PBEsol run on ThNi5P2 in Immm, (121) surface, no spin finished: work function = 4.23 eV
r²SCAN run on cubic W-Ru-Zn compound WRu2Zn in Fm-3m, no. 225, (2 1 0) face finished: work function = 4.36 eV
r²SCAN run on LaCo9Si4 in I4/mcm, (001) surface finished: work function = 3.27 eV
r²SCAN run on orthorhombic zirconium titanium nitride ZrTi2N3 in Immm, no. 71, (0 1 0) face finished: work function = 2.53 eV
r²SCAN run on hexagonal actinium iron hydride AcFe2H6 in P6/mmm, no. 191, (10-11) face finished: work function = 3.30 eV
r²SCAN run on rhombohedral praseodymium titanium nitride PrTiN2 in R-3m, no. 166, (10-14) face finished: work function = 1.93 eV
r²SCAN run on orthorhombic scandium cobalt carbide Sc3CoC4 in Immm, no. 71, (0 0 1) face finished: work function = 1.99 eV
r²SCAN run on orthorhombic zirconium germanide ZrGe2 in Cmcm, no. 63, (0 0 1) face finished: work function = 4.25 eV
r²SCAN run on KCu2S3 in Cmcm, (111) surface finished: work function = 4.01 eV
r²SCAN run on orthorhombic hafnium sulfide Hf3S4 in Cmmm, no. 65, (2 0 1) face finished: work function = 3.54 eV
r²SCAN run on tetragonal Mn-Au compound MnAu in P4/mmm, no. 123, (2 1 1) face finished: work function = 4.18 eV
r²SCAN run on Ti2TaSn in Cmcm, (130) surface finished: work function = 4.01 eV